Calculated properties

According to HSE06, a near-interfacial H_i defect in the SiO2-on-4H-SiC(11-20) structure (2.2 Å into amorphous SiO2 from interface 1, bonded to 1 O at charge +1 and to 1 O at charge -1, E_F at the VBM of 4H-SiC, relative to H2 molecules) (remark: one site in one model; the defect moves or rebonds away from this site; the H stays a proton, with its electrons on the stack's own atoms; not checked against measurements) has an E_form(q = 0) of -0.37 eV.

At the r2SCAN+rVV10//rev-vdW-DF2 level, the cyclic fragment cyclo[CH2CH2CHCHCH] adsorbed at the Al/Cu-terminated (101) facet of θ-CuAl2 (remark: the same calculation in rev-vdW-DF2 missed its lab check) shows an E_form using CH4 gas and H2 gas as references of 5.20 eV.

According to optB88-vdW//rev-vdW-DF2, H adatom on H-precovered (7.8 per nm²), Si-terminated NiSi2(111) (in-plane cell area 1.15 nm²) (remark: the same calculation in rev-vdW-DF2 missed its lab check on clean surfaces) has a formation energy with H2(g) as the reference state of 0.13 eV and an adsorption energy penalty vs. the clean surface (positive = weaker binding) of 0.43 eV.

According to RPBE//rev-vdW-DF2, Ir(100) with adsorbed CCHCCH(O)CH2CH2CC (remark: the same calculation in rev-vdW-DF2 missed its lab check) has a formation energy taking CH4(g), H2O(g) and H2(g) as reference states of 10.27 eV.

At the r2SCAN+rVV10//rev-vdW-DF2 level, CH3CHC adsorbed on Al/Cu-terminated η2-CuAl(001) (axes b < c < a) (remark: the same calculation in rev-vdW-DF2 missed its lab check) shows an E_form using CH4 gas and H2 gas as references of 3.79 eV.

According to r2SCAN, an O vacancy near the interface of Hf0.5Zr0.5O2/SiO2 on the Si(001) substrate (4.6 Å into the amorphous Hf0.5Zr0.5O2 from interface 2, the first interface of SiO2 with Hf0.5Zr0.5O2, at a site bonded to 2 Hf + 1 Zr, Fermi level at the VBM of Si, against O2 molecules) (remark: one site in one model; not converged with the cell's size; not checked against measurements) has an E_form(q = +1) of 5.28 eV.

According to optB88-vdW//rev-vdW-DF2, CH2CH2I on Rh(111) with 3.0 preadsorbed PF3 per nm² (in-plane cell area 1.01 nm²) (remark: the same calculation in rev-vdW-DF2 missed its lab check on clean surfaces; an adsorbed state may be short-lived) has a formation energy taking CH4(g), HI(g) and H2(g) as reference states of 0.68 eV.

According to HSE06, V_P near the Al2O3/InP(001) interface with In termination (1.9 Å into the InP from interface 2, the lower cation-terminated (001) face of InP against Al2O3, at a site bonded to 4 In, Fermi level at the VBM of InP, against black P) (remark: one site in one model; not checked against measurements) has an E_form(q = -1) of 3.75 eV, an E_form(q = -2) of 5.55 eV and an E_form(q = -3) of 7.31 eV.

According to RPBE//rev-vdW-DF2, Zr(C2H5)Cp2Cl adsorbed on Al-terminated D023-ZrAl3(110) (remark: the same calculation in rev-vdW-DF2 missed its lab check) has a reaction energy to form it from solid zirconium and gaseous CH4, HCl and H2 of 11.40 eV.

At the r2SCAN+rVV10//rev-vdW-DF2 level, monatomic carbon adsorbed on the (110) facet of CoAl terminated by both Al and Co after uptake of 4.4 nitrogen adatoms per square nanometer (in-plane cell area 0.91 nm²) (remark: the same calculation in rev-vdW-DF2 missed its lab check on clean surfaces; the program warned about an electronic state; the slab's lower magnetic state isn't used) shows an E_form using CH4 gas and H2 gas as references of 2.24 eV and an adsorption energy penalty vs. the clean surface (positive = weaker binding) of 0.74 eV.

At the HSE06 level, an O vacancy near the interface of Al2O3 on In-terminated InAs(001) (4.5 Å into the amorphous Al2O3 from interface 2, the lower cation-terminated (001) face of InAs against Al2O3, at a site bonded to 3 Al, Fermi level at the VBM of InAs, against O2 molecules) (remark: one site in one model; not checked against measurements) shows an E_form(q = +1) of 5.52 eV and an E_form(q = 0) of 5.88 eV.

According to optB88-vdW//rev-vdW-DF2, PF* on Al/Ru-terminated RuAl(110) (remark: the same calculation in rev-vdW-DF2 missed its lab check) has a formation energy taking HF(g), PH3(g) and H2(g) as reference states of -2.31 eV.